DFT results

At the r²SCAN level, Sr2IrSnN (P4/mmm) shows an electrons per atom (filled shells, N 2p) of 4.2 and a band centre from the Fermi level (filled shells, N 2p) of -4.86 eV.